Computed values

DFT-r2SCAN predicts that a neutral Si vacancy in Li5Si2BO8 (Pc, #7) (Si-rich) has a formation energy of 12.16 eV.

r²SCAN+U gives a neutral O vacancy in Mn2FeTaO6 (R3, #146) (O-rich) a formation energy of 4.36 eV.

DFT-r2SCAN gives a neutral O vacancy in BaTa2V2O11 (R-3m, #166) (O-rich) a formation energy of 4.77 eV.

DFT-PBEsol predicts that a neutral O vacancy in BaSnAs2O6 (R-3m, #166) (O-rich) has a formation energy of 3.36 eV.

DFT-r2SCAN gives a neutral Zn vacancy in ZnS3 (P-42_1m, #113) (Zn-rich) a formation energy of 2.88 eV.

DFT-r2SCAN predicts that a neutral Ni vacancy in Heusler ScNi2Al (Ni-rich) has a formation energy of 0.74 eV.

r²SCAN+U gives a neutral O vacancy in copper dichromate (Cmcm, #63) (O-rich) a formation energy of 2.30 eV.

r²SCAN+rVV10 predicts that a neutral S vacancy in CoTaS4 (P2_1/m, #11) (S-rich) has a formation energy of 1.79 eV.

DFT-r2SCAN predicts that a neutral B vacancy in LiAl3B2O8 (P21/c) (B-rich) has a formation energy of 10.43 eV.

DFT-r2SCAN predicts that a neutral N vacancy in NiThN2 (P-421m) (N-rich) has a formation energy of 0.99 eV.

DFT-r2SCAN gives a neutral Ag vacancy in Ag2HfS3 (Cmce) (Ag-rich) a formation energy of 0.35 eV.

DFT-r2SCAN gives a neutral O vacancy in vanadyl arsenate (P4/n, #85) (O-rich) a formation energy of 2.11 eV.

r²SCAN+U predicts that a neutral O vacancy in MnV2O7 (C2) (O-rich) has a formation energy of 2.27 eV.

DFT-r2SCAN predicts that a neutral O vacancy in VO(BO3) (P3, #143) (O-rich) has a formation energy of 1.93 eV.

DFT-r2SCAN predicts that a neutral Se vacancy in LaCuSe2 (P3m1) (Se-rich) has a formation energy of 3.65 eV.

r²SCAN+U predicts that a neutral O vacancy in BaSrFe2O6 (P4/mmm, #123) (O-rich) has a formation energy of 0.23 eV.

DFT-r2SCAN gives a neutral Se vacancy in RbCuSe (P63/mmc) (Se-rich) a formation energy of 3.66 eV.